According to r2SCAN, Cu₂ScYSi₂ (P3̄m1) has a reflectance at 450 nm of 37 %, a reflectance at 550 nm of 47 %, a reflectance at 633 nm of 58 % and a reflectance at 650 nm of 59 %.

According to r2SCAN, ordered Ni₃Sn₀.₅Ge₀.₅ (P4/mmm) has a reflectance at 450 nm of 54 %, a reflectance at 550 nm of 67 %, a reflectance at 633 nm of 71 % and a reflectance at 650 nm of 72 %.

At the r2SCAN level, Pd₂Mg₉Sr (I4₁/amd) shows a reflectance at 450 nm of 67 %, a reflectance at 550 nm of 73 %, a reflectance at 633 nm of 77 % and a reflectance at 650 nm of 78 %.

At the r2SCAN level, Sc₄GeCSb (Cmcm) shows a reflectance at 450 nm of 40 %, a reflectance at 550 nm of 44 %, a reflectance at 633 nm of 43 % and a reflectance at 650 nm of 42 %.

According to r2SCAN, Ta₄C₂AsP (P6̄m2) has a reflectance at 450 nm of 45 %, a reflectance at 550 nm of 51 %, a reflectance at 633 nm of 53 % and a reflectance at 650 nm of 53 %.

At the r2SCAN level, Mo₃NbB₄ (Amm2) shows a reflectance at 450 nm of 49 %, a reflectance at 550 nm of 52 %, a reflectance at 633 nm of 55 % and a reflectance at 650 nm of 56 %.

According to r2SCAN, ErAu (Pm-3m) has a reflectance at 450 nm of 33 %, a reflectance at 550 nm of 41 %, a reflectance at 633 nm of 62 % and a reflectance at 650 nm of 66 %.

At the r2SCAN level, neodymium diselenide (P4/nmm) shows a reflectance at 450 nm of 20 %, a reflectance at 550 nm of 21 %, a reflectance at 633 nm of 44 % and a reflectance at 650 nm of 48 %.